{"compound": "amorphous InGaZnO4 (cooled at 3 K/ps)", "system": "Ga atom (bonded to 4 O; 2.66 Å from the defect) at interstitial H (charge -1; as H on metal; nearest metals Zn at 1.7 Å, Zn at 1.9 Å, In at 2.2 Å, Ga at 2.7 Å and Ga at 3.1 Å)", "method": "HSE06 on r2SCAN geometries", "remark": "such values missed their lab check; a learned potential made the glass; usually not the lowest form at this charge; includes a lasting rearrangement of the glass", "quadrupole coupling C_Q of ⁷¹Ga [MHz]": 12.7}